DFT results

Q: What does RPBE on r2SCAN geometries give for zinc interstitial migration in hexagonal HfB2 (P6/mmm, No. 191) (remark: not checked against measurements; may not be converged with the cell's size; a lower path may be missing)?
A: The dissolution energy of Zn at the rate-limiting saddle point (reference: bulk zinc) is 11.77 eV.

Q: What does r²SCAN give for Ge migration by the interstitial mechanism in TaN (P-62m) (remark: not checked against measurements; may not be converged with the cell's size)?
A: The dissolution energy of Ge at the rate-limiting saddle point (reference: bulk germanium) is 11.75 eV.

Task: estimate the RPBE on r2SCAN geometries result for rhodium interstitial migration in cubic Nb (Im-3m, No. 229) (remark: not checked against measurements).
Answer: dissolution energy of Rh at the rate-limiting saddle point (reference: bulk rhodium) 2.11 eV

Task: estimate the optB86b-vdW on r2SCAN geometries result for cadmium interstitial migration in tetragonal MoSi2 (I4/mmm, No. 139) (remark: not checked against measurements; may not be converged with the cell's size; a lower, disordered structure isn't counted).
Answer: dissolution energy of Cd at the rate-limiting saddle point (reference: bulk cadmium) 8.00 eV

Q: What does optB86b-vdW on r2SCAN geometries give for Rh migration by the interstitial mechanism in WSi2 (I4/mmm) (remark: not checked against measurements; may not be converged with the cell's size)?
A: The dissolution energy of Rh at the rate-limiting saddle point (reference: bulk rhodium) is 6.97 eV.

Task: estimate the r²SCAN result for Zn migration by the interstitial mechanism in Ta (Im-3m) (remark: not checked against measurements).
Answer: dissolution energy of Zn at the rate-limiting saddle point (reference: bulk zinc) 3.96 eV